DFT results

Ca4CCl4 (I4/mmm); r²SCAN (remark: doubtful); hole effective mass (harmonic mean over directions) 0.520 m₀
In3GaTeSe3 (Pm), ε_biax = -0.75% in the (001) plane; PBE+D3(BJ) (remark: doubtful: the gap is so narrow that the bands may be inverted); hole effective mass (harmonic mean over directions) 0.102 m₀
LaCuOSe (P4/nmm), ε_biax = -1% in the (110) plane; r2SCAN+D3(BJ); hole effective mass (harmonic mean over directions) 0.704 m₀; energy difference ΔE with respect to the unstrained lattice 1.690 meV/atom; mean in-plane normal stress in the tension-positive convention -1.454 GPa; vs lab value: LaCuOSe (P4/nmm): hole mass = 1.6 m_e (1.7e+21 carriers per cm³, 298 K, Mg-doped, degenerate p-type, epitaxial film, free-carrier absorption)
ScInN2 (C2/m), +4.5% biaxial strain in the (001) plane; mBJ; hole effective mass (harmonic mean over directions) 0.836 m₀